crystal; symmetry; functional; remark; highest phonon wavenumber at q = 0 (without LO–TO splitting) [cm⁻¹]
MgAl₂HfO₆; No. 146; SevenNet-l3i5 (machine-learned potential); without LO-TO splitting; 680
Au2GaSb2; Cmc21; DFT-PBEsol; without LO-TO splitting; 204
Ba₄Li₈SnBiAs₆; No. 121; PET-OMat-S (machine-learned potential); without LO-TO splitting; 386
LaIr2Sn2; I4/mmm; DFT-HSE06; without LO-TO splitting; 227
NiMo5; Cmmm; SevenNet-l3i5 (machine-learned potential); without LO-TO splitting; 210
CaInBr₆; No. 225; PET-MAD-S 1.6 (machine-learned potential); without LO-TO splitting; 192
Ag₇Cu₃; No. 12; EAM (force field); without LO-TO splitting; 222
Fe₃Co₃PdNi₅; No. 25; EAM (force field); without LO-TO splitting; 302
Mn₂Fe₅Co; No. 44; MEAM (force field); without LO-TO splitting; 275
WRu8; I4/mmm; DFT-r2SCAN; without LO-TO splitting; 226
FePtCu₂; No. 119; DFT (LDA); without LO-TO splitting; 256
Sr2AgAuBi2; P-4m2; PET-OMat-S (machine-learned potential); without LO-TO splitting; 128